rutile SnO2 (P42/mnm), Ni on Sn's site, neutral, 1e20 defects/cm³
functional: PBEsol (partly with r2SCAN force constants) + T-matrix and Boltzmann transport
remark: the same calculation in r2SCAN missed its lab check
⟨τph-def⁻¹⟩ at 1.5 THz: 0.78 ns⁻¹
⟨τph-def⁻¹⟩ at 2 THz: 2.6 ns⁻¹
⟨τph-def⁻¹⟩ at 3 THz: 43 ns⁻¹
⟨τph-def⁻¹⟩ at 4 THz: 63 ns⁻¹
⟨τph-def⁻¹⟩ at 6 THz: 79 ns⁻¹
⟨τph-def⁻¹⟩ at 8 THz: 81 ns⁻¹

wurtzite ZnO (P63mc), La on Zn's site, charge +1, no free-carrier scattering, 1e20 defects/cm³
functional: PBEsol (partly with r2SCAN force constants) + T-matrix and Boltzmann transport
remark: the same calculation in r2SCAN missed its lab check on dopants that give free carriers; the defect's scattering is probably a little low
⟨τph-def⁻¹⟩ at 1.5 THz: 130 ns⁻¹
⟨τph-def⁻¹⟩ at 2 THz: 110 ns⁻¹
⟨τph-def⁻¹⟩ at 3 THz: 56 ns⁻¹
⟨τph-def⁻¹⟩ at 4 THz: 34 ns⁻¹

wurtzite GaN (P63mc), Hg on Ga's site, charge -1, no free-carrier scattering, 1e20 defects/cm³
functional: HSE06 (partly with r2SCAN force constants) + T-matrix and Boltzmann transport
remark: the same calculation in r2SCAN missed its lab check on dopants that give free carriers; the defect's scattering is probably a little low; from a small supercell, whose images affect the defect strongly
⟨τph-def⁻¹⟩ at 1 THz: 0.34 ns⁻¹
⟨τph-def⁻¹⟩ at 1.5 THz: 4.5 ns⁻¹
⟨τph-def⁻¹⟩ at 2 THz: 180 ns⁻¹
⟨τph-def⁻¹⟩ at 3 THz: 49 ns⁻¹
⟨τph-def⁻¹⟩ at 4 THz: 33 ns⁻¹
⟨τph-def⁻¹⟩ at 6 THz: 53 ns⁻¹

MgO (Fm-3m), interstitial As, charge +3, no free-carrier scattering, 1e20 defects/cm³
functional: r2SCAN + T-matrix and Boltzmann transport
remark: this method missed its lab check on dopants that give free carriers; the defect's scattering is probably a little low
⟨τph-def⁻¹⟩ at 2 THz: 30 ns⁻¹
⟨τph-def⁻¹⟩ at 3 THz: 190 ns⁻¹
⟨τph-def⁻¹⟩ at 4 THz: 430 ns⁻¹
⟨τph-def⁻¹⟩ at 6 THz: 410 ns⁻¹
⟨τph-def⁻¹⟩ at 8 THz: 310 ns⁻¹
⟨τph-def⁻¹⟩ at 12 THz: 360 ns⁻¹

monoclinic HfO2 (P21/c), vacancy on O's site, threefold O site, neutral, 1e20 defects/cm³
functional: HSE06 (partly with r2SCAN force constants) + T-matrix and Boltzmann transport
remark: the same calculation in r2SCAN missed its lab check; the host's anharmonic force constants fit less well than usual; a lower structure may have been missed; this charge state may not be the stable one
⟨τph-def⁻¹⟩ at 1.5 THz: 1.8 ns⁻¹
⟨τph-def⁻¹⟩ at 2 THz: 8.2 ns⁻¹
⟨τph-def⁻¹⟩ at 3 THz: 38 ns⁻¹
⟨τph-def⁻¹⟩ at 4 THz: 31 ns⁻¹
⟨τph-def⁻¹⟩ at 6 THz: 41 ns⁻¹
⟨τph-def⁻¹⟩ at 8 THz: 60 ns⁻¹

3C-SiC, substitutional Sc on the C site, charge +1, Sc relaxed off the site, like an interstitial beside a vacancy, no free-carrier scattering, 1e20 defects/cm³
functional: PBEsol (partly with r2SCAN force constants) + T-matrix and Boltzmann transport
remark: the same calculation in r2SCAN missed its lab check on dopants that give free carriers; the defect's scattering is probably a little low; from a small supercell, whose images affect the defect strongly
⟨τph-def⁻¹⟩ at 2 THz: 0.69 ns⁻¹
⟨τph-def⁻¹⟩ at 3 THz: 4.7 ns⁻¹
⟨τph-def⁻¹⟩ at 4 THz: 24 ns⁻¹
⟨τph-def⁻¹⟩ at 6 THz: 370 ns⁻¹
⟨τph-def⁻¹⟩ at 8 THz: 220 ns⁻¹
⟨τph-def⁻¹⟩ at 12 THz: 220 ns⁻¹

diamond (C), substitutional vanadium, charge -1, 2 unpaired electrons, no free-carrier scattering, 1e20 defects/cm³
functional: r2SCAN + T-matrix and Boltzmann transport
remark: this method missed its lab check on dopants that give free carriers; leaves out scattering by the defect's spin or reorientation
⟨τph-def⁻¹⟩ at 4 THz: 1.8 ns⁻¹
⟨τph-def⁻¹⟩ at 6 THz: 59 ns⁻¹
⟨τph-def⁻¹⟩ at 8 THz: 310 ns⁻¹
⟨τph-def⁻¹⟩ at 12 THz: 76 ns⁻¹
⟨τph-def⁻¹⟩ at 16 THz: 170 ns⁻¹
⟨τph-def⁻¹⟩ at 24 THz: 120 ns⁻¹

zinc-blende InAs, substitutional Y on the In site, neutral, 1e20 defects/cm³
functional: HSE06 (partly with r2SCAN force constants) + T-matrix and Boltzmann transport
remark: the same calculation in r2SCAN missed its lab check
⟨τph-def⁻¹⟩ at 0.5 THz: 0.21 ns⁻¹
⟨τph-def⁻¹⟩ at 1 THz: 7.2 ns⁻¹
⟨τph-def⁻¹⟩ at 1.5 THz: 59 ns⁻¹
⟨τph-def⁻¹⟩ at 2 THz: 24 ns⁻¹